[r2SCAN meta-GGA] Ca3MoO6 (R-3c): bulk modulus B0 = 100 GPa
[r2SCAN+rVV10] Na4BaTi2Si10B2O30 (P-1): bulk modulus B0 = 84 GPa
[r2SCAN meta-GGA] Ag2BeSiO4 (Pc): bulk modulus B0 = 138 GPa
[r2SCAN meta-GGA] magnesium mercury beryllium fluoride (Mg3Hg2Be5F20) (I41/a): bulk modulus B0 = 98 GPa
[r2SCAN+rVV10] Sr3Nb4Zn10 (P-6m2): bulk modulus B0 = 56 GPa
[r2SCAN meta-GGA] CsY3Zr5N9 (P3m1): bulk modulus B0 = 173 GPa
[r2SCAN+U] orthorhombic yttrium manganite (Pnma): bulk modulus B0 = 172 GPa
[r2SCAN meta-GGA] lanthanum scandium gallium oxide (La2ScGaO6) (P21/c): bulk modulus B0 = 174 GPa